r²SCAN on HSE06 geometries gives a Sc–O defect pair (Sc(Al)–O(N)) in aluminum nitride (charge 0, spin 1/2, about C1 symmetry, nucleus: N with 4 Al at 1.87 to 1.90 Å, 3.6 Å from the atom with the most spin) a C_Q(¹⁴N) of -0.24 MHz and a Voronoi atomic spin population ρ of 0.052 electrons.
r²SCAN on HSE06 geometries predicts that a P–N defect pair (P(Si)–N(O)) in zircon (ZrSiO4) (charge +1, spin 1/2, about Cs symmetry, nucleus: N with 1 P at 1.63 Å and 2 Zr at 2.26 to 2.33 Å, part of the defect and with the most spin) has a C_Q(¹⁴N) of 5.23 MHz and a Voronoi atomic spin population ρ of 0.813 electrons.